AuSnBi [I4mm] | BEEF-vdW | E_form: 0.00 eV atom⁻¹
Fe₂P₂N₃Br₃ [P1] | TPSSh | net magnetic moment μ: 0.00 μB/atom